Calculated properties

We ran LAK on r²SCAN geometries on an O atom (bonded to 1 In and 2 Ga; 3.68 Å from the defect) at interstitial H (charge -1; as H on metal; nearest metals Ga at 1.6 Å, Ga at 1.8 Å, Ga at 2.6 Å, Zn at 2.7 Å and Zn at 3.4 Å) in amorphous InGaZnO4 of low density (5.24 g/cm³) (remark: such values missed their lab check; a learned potential made the glass; usually not the lowest form at this charge) and found that its quadrupole coupling C_Q of ¹⁷O is 2.92 MHz. When an O atom (bonded to 1 In, 2 Ga and 1 Zn; 3.92 Å from the defect) at interstitial H (charge +1; as a hydroxyl; nearest metals Zn at 2.5 Å, Zn at 2.5 Å, Zn at 2.5 Å, Ga at 3.2 Å and Ga at 3.2 Å) in amorphous In-Ga-Zn oxide (In:Ga:Zn = 1:2:1) is calculated with DFT-r2SCAN (remark: such values missed their lab check; a learned potential made the glass), the quadrupole coupling C_Q of ¹⁷O is 2.61 MHz and the field-gradient asymmetry η is 0.83. When an O atom (bonded to 2 In and 1 Zn; 3.00 Å from the defect) at interstitial H (charge -1; as a hydroxyl; nearest metals Zn at 2.3 Å, Zn at 2.4 Å, Zn at 2.5 Å, In at 2.5 Å and Zn at 2.7 Å) in amorphous In-Ga-Zn oxide (In:Ga:Zn = 2:1:3) is calculated with LAK on r²SCAN geometries (remark: such values missed their lab check; a learned potential made the glass; it may ionize in a larger cell; metals trap two of the electrons, and in HSE06 such forms are almost never as stable as charge +1; includes a lasting rearrangement of the glass), the quadrupole coupling C_Q of ¹⁷O is 3.86 MHz. We ran LAK on r²SCAN geometries on an O atom (bonded to 1 In and 2 Zn; 2.79 Å from the defect) at interstitial H (charge -1; as H on metal; nearest metals In at 1.9 Å, In at 2.0 Å, Zn at 2.5 Å, Ga at 2.7 Å and Zn at 3.1 Å) in amorphous phase of In-Ga-Zn-O with 2:2:1 cation stoichiometry (remark: such values missed their lab check; a learned potential made the glass; usually not the lowest form at this charge; includes a lasting rearrangement of the glass) and found that its quadrupole coupling C_Q of ¹⁷O is 5.10 MHz. When an O atom (bonded to 4 In at 2.07 to 2.33 Å) in In$_{2}$O$_{3}$ in the amorphous state (defect-free, quenched sample 1) is calculated with LAK on r²SCAN geometries (remark: such values missed their lab check; a learned potential made the glass), the quadrupole coupling C_Q of ¹⁷O is -1.90 MHz. We ran DFT-r2SCAN on an O atom (bonded to 1 In, 1 Ga and 1 Zn at 1.85 to 2.10 Å) in amorphous In-Ga-Zn oxide (In:Ga:Zn = 1:3:2) (defect-free, quenched sample 1) (remark: such values missed their lab check; a learned potential made the glass) and found that its quadrupole coupling C_Q of ¹⁷O is 5.11 MHz and its field-gradient asymmetry η is 0.27. We ran DFT-r2SCAN on an O atom (bonded to 1 In and 3 Zn at 1.91 to 2.22 Å) in amorphous phase of In-Ga-Zn-O with 2:1:2 cation stoichiometry (defect-free, quenched sample 1) (remark: such values missed their lab check; a learned potential made the glass) and found that its quadrupole coupling C_Q of ¹⁷O is 1.76 MHz and its field-gradient asymmetry η is 0.69. We ran DFT-r2SCAN on an O atom (bonded to 2 In and 1 Zn at 1.95 to 2.10 Å) in amorphous phase of In-Ga-Zn-O with 1:1:4 cation stoichiometry (defect-free, quenched sample 2) (remark: such values missed their lab check; a learned potential made the glass) and found that its quadrupole coupling C_Q of ¹⁷O is 4.01 MHz and its field-gradient asymmetry η is 0.33. When an O atom (bonded to 1 In and 3 Zn at 1.93 to 2.16 Å) in amorphous In-Zn mixed oxide with a molar In-to-Zn ratio of 1:2 (defect-free, quenched sample 1) is calculated with HSE06 on r²SCAN geometries (remark: such values missed their lab check; a learned potential made the glass), the quadrupole coupling C_Q of ¹⁷O is -2.51 MHz. When an O atom (of a hydroxyl; neighbours In at 2.18 Å (which has 6 O), Zn at 2.20 Å (6 O), In at 2.25 Å (6 O); H at 0.978 Å; 0.98 Å from the defect) at interstitial H (charge +1; as a hydroxyl; nearest metals In at 2.6 Å, Zn at 2.6 Å, In at 2.6 Å, In at 2.6 Å and In at 2.7 Å) in amorphous phase of In-Ga-Zn-O with 5:1:3 cation stoichiometry is calculated with DFT-r2SCAN (remark: such values missed their lab check; a learned potential made the glass), the quadrupole coupling C_Q of ¹⁷O is -5.01 MHz and the field-gradient asymmetry η is 0.16. We ran HSE06 on r²SCAN geometries on an O atom (bonded to 3 In and 1 Zn; 3.32 Å from the defect) at an O vacancy holding one H (charge +1; as H on metal; the missing O was bonded to 2 In and 1 Ga; nearest metals Ga at 2.0 Å, In at 2.4 Å, In at 2.7 Å, In at 3.1 Å and In at 3.3 Å) in amorphous phase of In-Ga-Zn-O with 10:1:1 cation stoichiometry (remark: such values missed their lab check; a learned potential made the glass) and found that its quadrupole coupling C_Q of ¹⁷O is 2.38 MHz. When an O atom (bonded to 3 In; to 2 In and 1 Ga without the defect; 1.81 Å from the defect) at an O vacancy (charge +2; the missing O was bonded to 4 In; nearest metals In at 2.0 Å, In at 2.2 Å, In at 2.5 Å, Ga at 3.2 Å and In at 3.5 Å) in amorphous In-Ga mixed oxide with a molar In-to-Ga ratio of 1:2 is calculated with HSE06 on r²SCAN geometries (remark: such values missed their lab check; a learned potential made the glass; includes a lasting rearrangement of the glass), the quadrupole coupling C_Q of ¹⁷O is 3.32 MHz.